Simulation summary

bare Ru(0001) versus methylated amorphous SiO2 (a model of SiOCH), with 2.8 Si-CH3 and 1.4 OH per nm², initial uptake of tricarbonyl(trimethylenemethane)ruthenium after the inhibitor pentanenitrile (100 Pa; a layer with a one-molecule gap in each cell wherever it stays), precursor at 10 Pa by transition-state theory on rev-vdW-DF2//r2SCAN+rVV10 (no better than guessing on published processes) (remark: this method missed its lab check on sticking probabilities; first steps on ideal surfaces, not a film's selectivity; one patch of a glass that a learned potential made; the slab may have a lower form; this approach missed its lab check on selectivity; uptake on Ru(0001) may be too high; uptake on SiOCH may be too low) => log10 of the uptake rate on Ru(0001) over that on SiOCH (150 °C) 11.3
gaseous TiCl4(NH3)⁻, doublet, anion of: amminetetrachlorotitanium by ωB97X-D3(BJ) => highest Hirshfeld spin population on one Cl atom 0.03, Hirshfeld spin population on the ammine ligand 0.01